Calculated properties

| Crystal | Space group | Case | Method | Remark | Tungsten Bader net charge at a total defect charge of 0 [e] |
|---|---|---|---|---|---|
| ordered In₀.₂₅Al₀.₇₅P | No. 215 | W_In, alloy with ordered site occupancies | r2SCAN | this charge state isn't settled | 1.02 |